Calculated properties

formula & symmetry & system & functional & volume [Å³/atom] \\
\hline
SnCu2Se2Te & Cmc21, orthorhombic & P = 0.5 GPa & PBEsol & 24.2 \\
SnPbMg2Se2Te2 & P3m1 & -1% biaxial strain in the (0001) plane & PET-OMAD-S (machine-learned potential) & 30.6 \\